hydroxylated monoclinic HfO2(-111), with 2.3 terminal OH and 2.3 bridging OH per nm², reaction O-H* + GaMe3 → O-GaMe2* + CH4 (first ligand exchange), 1.31 nm² cell
functional: r2SCAN+rVV10
remark: other bonds change too
saddle-point distance R(H···C) of the bond formed in the reaction: 1.43 Å
saddle-point distance R(Ga···O) of the bond formed in the reaction: 1.92 Å
TS bond length of the scissile O-H bond: 1.22 Å
TS bond length of the scissile Ga-C bond: 2.22 Å
lower bound on the imaginary barrier frequency ω‡: 979 cm^-1